{"compound": "4H-SiC", "space_group": "P63mc", "system": "Nb on C's site, on the 2a site with 4 Si neighbours at a mean 1.89 Å", "method": "DD-RSH-CAM", "minimum Nb–C interatomic distance in charge state +3 [Å]": 2.23, "off-center distance of the Nb dopant, charge state +3 [Å]": 1.04, "minimum Nb–C interatomic distance in charge state +2 [Å]": 2.28, "off-center distance of the Nb dopant, charge state +2 [Å]": 0.96, "minimum Nb–C interatomic distance in charge state +1 [Å]": 2.28, "off-center distance of the Nb dopant, charge state +1 [Å]": 0.97}